r2SCAN+rVV10 gives ordered AuTe₁.₅Se₀.₅ in P1̄ a Bader volume averaged over Au sites of 22.6 Å³, a Bader volume averaged over Te sites of 27.6 Å³ and a Bader volume averaged over Se sites of 24.4 Å³. r2SCAN+U predicts that Hf1 Mn1 O6 Y2 in P2₁/c has a Bader volume averaged over Y sites of 12.5 Å³, a Bader volume averaged over Mn sites of 9.8 Å³, a Bader volume averaged over Hf sites of 9.7 Å³ and a Bader volume averaged over O sites of 13.6 Å³. r²SCAN gives Fe2 Pt6 Rh1 in C2/m a Bader volume averaged over Fe sites of 9.7 Å³, a Bader volume averaged over Rh sites of 13.7 Å³ and a Bader volume averaged over Pt sites of 16.4 Å³. r²SCAN gives MgPt9Zn2 in P4/mmm a Bader volume averaged over Mg sites of 4.9 Å³, a Bader volume averaged over Pt sites of 17.2 Å³ and a Bader volume averaged over Zn sites of 9.7 Å³. r2SCAN+rVV10 gives C₁₆H₂₈Cl₂Pt in P1̄ a Bader volume averaged over Pt sites of 20.2 Å³, a Bader volume averaged over C sites of 8.3 Å³, a Bader volume averaged over H sites of 6.3 Å³ and a Bader volume averaged over Cl sites of 29.4 Å³. r²SCAN gives La3 Si4 Sr3 in Amm2 a Bader volume averaged over Sr sites of 22.3 Å³, a Bader volume averaged over La sites of 29.4 Å³ and a Bader volume averaged over Si sites of 34.5 Å³. r2SCAN+rVV10 gives K1 Te6 Zr2 in Amm2 a Bader volume averaged over K sites of 22.0 Å³, a Bader volume averaged over Zr sites of 15.2 Å³ and a Bader volume averaged over Te sites of 37.4 Å³. r²SCAN gives Mo1 Ta1 Ti2 in F4̄3m a Bader volume averaged over Ti sites of 11.8 Å³, a Bader volume averaged over Ta sites of 20.7 Å³ and a Bader volume averaged over Mo sites of 23.2 Å³.